Crystal	Space group	System	Functional	Remark	Result
tetragonal Pb2MgS2Se	No. 139	-	r²SCAN50	-	calculated smallest direct gap 3.615 eV
tetragonal In3PtLa	No. 107	biaxial ε_∥ = -2%, (001) plane	r²SCAN+D3(BJ)-ATM+SOC	-	volume 24 Å³ per atom
orthorhombic ZnNi2Sc2	No. 71	-	WC	doubtful: it includes the strain energy of another functional's geometry	formation energy -0.5 eV per atom
rhombohedral Au3Na2KP2	No. 166	-	DSH	-	calculated band gap 1.2 eV
monoclinic SrS3	No. 7	-	PBEsol	-	formation energy -1.1 eV per atom
triclinic Sn3Ga3Au2CuZr3	No. 2	biaxial ε_∥ = -2%, (010) plane	PBEsol	-	volume 18 Å³ per atom
monoclinic ordered Ta0.5Nb0.5	No. 11	-	HSEsol	without LO-TO splitting	highest zone-center phonon 195 cm⁻¹
Hg2B	P-3m1	-	LDA	-	lowest optical phonon at the zone centre (negative if imaginary) -112.1 cm⁻¹
SrAl2HfO6	R3	-	r2SCAN	without LO-TO splitting	highest zone-center phonon 752 cm⁻¹
ScRhNiLi	F-43m	-	r2SCAN	-	formation energy -0.4 eV per atom
rhombohedral GeSb2Se4	No. 166	uniaxial [0001] strain of -0.75%	r²SCAN+rVV10	-	volume 26 Å³ per atom
cubic ScY3S4	No. 221	-	PBEsol	-	calculated band gap 0.0 eV